| Crystal | System | Functional | Remark | Result |
|---|---|---|---|---|
| threefold-coordinated Si atom with one dangling bond and three O neighbours, near the interface between SiO2 and Si0.75Ge0.25(001) strained to the Si lattice | 3.6 Å into the amorphous SiO2 from interface 2, total charge 0, reaction: Si-H + H2O → Si-OH + H2 | r2SCAN + harmonic transition-state theory | one path at one site in one model; only H's modes are counted; no tunnelling; not checked against measurements | k_f,H/k_f,D at 125 °C 4.2; k_f,H/k_f,D at 400 °C 2.5 |
| Si dangling bond bonded to two O atoms and one Si atom near the interface between SiO2 and Si(001) in model 2 | 0.9 Å into the amorphous SiO2 from interface 1, total charge 0, reaction: Si-H → bare Si + H in a nearby bond | r2SCAN + harmonic transition-state theory | one path at one site in one model; more than one step, with one saddle converged; only H's modes are counted, with one too many at the saddle; no tunnelling; the same calculation in HSE06 missed its lab check | k_f,H/k_f,D at 125 °C 1.5; k_f,H/k_f,D at 400 °C 1.2; reverse H/D kinetic isotope effect at 125 °C 1.5; reverse H/D kinetic isotope effect at 400 °C 1.2 |
| regular O site near the interface between amorphous InGa3Zn2O8 and amorphous HfO2 on top of it | 0.2 Å into the amorphous HfO2 from interface 1, total charge +1, reaction: O-H → H on another O, sought towards the channel's middle | r2SCAN + harmonic transition-state theory | one path at one site in one model; only H's modes are counted; no tunnelling; not checked against measurements | k_f,H/k_f,D at 125 °C 3.5; k_f,H/k_f,D at 400 °C 2.2 |
| regular Si-O bond near the a-La2O3/a-SiO2 interface | 2.7 Å into the amorphous SiO2 from interface 1, total charge 0, reaction: Si-O + H2O → Si-OH + H-O | r2SCAN + harmonic transition-state theory | one path at one site in one model; more than one step, with one saddle converged; only H's modes are counted, with one too many at the saddle; no tunnelling; not checked against measurements | k_f,H/k_f,D at 125 °C 1.0; k_f,H/k_f,D at 400 °C 1.0; reverse H/D kinetic isotope effect at 125 °C 0.9; reverse H/D kinetic isotope effect at 400 °C 0.9 |
| near-interfacial regular Si-O bond in model 2 of the amorphous SiO2/InGaZnO4 stack, both layers being amorphous | 2.1 Å into the amorphous SiO2 from interface 1, total charge 0, reaction: Si-O + H2O → Si-OH + H-O | r2SCAN + harmonic transition-state theory | one path at one site in one model; may include a change elsewhere in the stack; only H's modes are counted, with one too many at the saddle; no tunnelling; not checked against measurements | k_f,H/k_f,D at 125 °C 1.3; k_f,H/k_f,D at 400 °C 1.2; reverse H/D kinetic isotope effect at 125 °C 1.1; reverse H/D kinetic isotope effect at 400 °C 1.1 |
| near-interface Ge dangling bond backed by three Ge, GeO2 on Ge(001) | 1.5 Å into the Ge from interface 2, total charge 0, reaction: Ge• + HF → Ge-F + H | r2SCAN + harmonic transition-state theory | one path at one site in one model; the released atom ends up bonded, not free; more than one step, with one saddle converged; the reactants have a lower arrangement; only H's modes are counted, with one too many at the saddle; no tunnelling; not checked against measurements | k_f,H/k_f,D at 125 °C 2.2; k_f,H/k_f,D at 400 °C 1.5 |
| Ge dangling bond with two Ge and one O back bonds near the Ge(001)/HfO2 interface | 0.4 Å into the Ge from interface 2, the lower (001) face of Ge against HfO2, total charge +1, reaction: Ge-H + H in a bond of the channel → bare Ge + H2 | r2SCAN + harmonic transition-state theory | one path at one site in one model; an end point may not be fully relaxed; may include a change elsewhere in the stack; more than one step, with one saddle converged; only H's modes are counted, with one too many at the saddle; no tunnelling; not checked against measurements | k_f,H/k_f,D at 125 °C 1.2; k_f,H/k_f,D at 400 °C 1.1 |
| V_O near the m-HfO2(001)/a-SiO2 interface | 1.5 Å into the monoclinic HfO2 from interface 1, total charge +1, reaction: H in the O vacancy → the vacancy + H on a nearby anion | r2SCAN + harmonic transition-state theory | one path at one site in one model; only H's modes are counted; no tunnelling; not checked against measurements | k_f,H/k_f,D at 125 °C 1.5; k_f,H/k_f,D at 400 °C 1.4; reverse H/D kinetic isotope effect at 125 °C 4.8; reverse H/D kinetic isotope effect at 400 °C 2.7 |
| O vacancy near the SiO2/4H-SiC interface on the polar basal-plane faces | 0.4 Å into the amorphous SiO2 from interface 2, the C face, (000-1), of 4H-SiC against SiO2, total charge +1, reaction: among the atoms of Si-H-C, a step that breaks C-H and forms C-Si and O-H | r2SCAN + harmonic transition-state theory | one path at one site in one model; a more direct path may be much lower; more than one step, with one saddle converged; only H's modes are counted; no tunnelling; not checked against measurements | k_f,H/k_f,D at 125 °C 3.4; k_f,H/k_f,D at 400 °C 2.2 |
| an O vacancy near the interface of amorphous Al2O3 on amorphous InGaZnO4 | 5.1 Å into the amorphous Al2O3 from interface 2, total charge +1, reaction: H in the O vacancy → the vacancy + H on a nearby anion | r2SCAN + harmonic transition-state theory | one path at one site in one model; only H's modes are counted; no tunnelling; not checked against measurements | k_f,H/k_f,D at 125 °C 2.3; k_f,H/k_f,D at 400 °C 1.8; reverse H/D kinetic isotope effect at 125 °C 4.3; reverse H/D kinetic isotope effect at 400 °C 2.5 |
| an O vacancy near the interface of amorphous Al2O3 on bixbyite In2O3(001) | 2.4 Å into the bixbyite In2O3 from interface 1, total charge +1, reaction: H in the O vacancy → the vacancy + H on a nearby anion | r2SCAN + harmonic transition-state theory | one path at one site in one model; only H's modes are counted; no tunnelling; not checked against measurements | k_f,H/k_f,D at 125 °C 1.6; k_f,H/k_f,D at 400 °C 1.5 |
| threefold-coordinated Ga with a dangling bond, bonded to two As and one O, near the interface of Al2O3 on the Ga-terminated GaAs(001) surface | 0.5 Å into the GaAs from interface 2, the lower cation-terminated (001) face of GaAs against Al2O3, total charge +1, reaction: Ga-H + H in a bond of the channel → bare Ga + H2 | r2SCAN + harmonic transition-state theory | one path at one site in one model; the bonds that change differ from those named; the reactants have a lower arrangement; only H's modes are counted; no tunnelling; not checked against measurements | k_f,H/k_f,D at 125 °C 2.3; k_f,H/k_f,D at 400 °C 1.8 |
| a Si dangling bond (backed by three Si) near the interface of HfSiO4 on Si(001) | 0.6 Å into the Si from interface 1, the upper (001) face of Si against HfSiO4, total charge 0, reaction: Si-H → bare Si + H in a nearby bond | r2SCAN + harmonic transition-state theory | one path at one site in one model; only H's modes are counted; no tunnelling; the same calculation in HSE06 missed its lab check | k_f,H/k_f,D at 125 °C 2.1; k_f,H/k_f,D at 400 °C 1.7; reverse H/D kinetic isotope effect at 125 °C 1.9; reverse H/D kinetic isotope effect at 400 °C 1.6 |
| an O dangling bond (backed by two Hf) near the interface of amorphous HfO2 on monolayer WS2 | 1.1 Å into the amorphous HfO2 from interface 2, total charge 0, reaction: O-H + H′2 → O-H′ + HH′ | r2SCAN+rVV10 + harmonic transition-state theory | one path at one site in one model; only H's modes are counted; no tunnelling; not checked against measurements | k_f,H/k_f,D at 125 °C 3.2; k_f,H/k_f,D at 400 °C 2.4; reverse H/D kinetic isotope effect at 125 °C 3.2; reverse H/D kinetic isotope effect at 400 °C 2.4 |
| an O vacancy near the interface of amorphous SiO2 on monolayer MoS2 | 2.5 Å into the amorphous SiO2 from interface 1, total charge 0, reaction: Si-Si + HF → Si-F + H-Si | r2SCAN+rVV10 + harmonic transition-state theory | one path at one site in one model; only H's modes are counted; no tunnelling; not checked against measurements | k_f,H/k_f,D at 125 °C 4.0; k_f,H/k_f,D at 400 °C 2.5; reverse H/D kinetic isotope effect at 125 °C 2.3; reverse H/D kinetic isotope effect at 400 °C 1.8 |
| an O vacancy near the interface of amorphous Al2O3 on amorphous SiO2 | 1.2 Å into the amorphous Al2O3 from interface 1, total charge 0, reaction: the O vacancy + H2 → 2 H on its cations | r2SCAN + harmonic transition-state theory | one path at one site in one model; only H's modes are counted; no tunnelling; not checked against measurements | k_f,H/k_f,D at 125 °C 2.6; k_f,H/k_f,D at 400 °C 2.1; reverse H/D kinetic isotope effect at 125 °C 1.8; reverse H/D kinetic isotope effect at 400 °C 1.5 |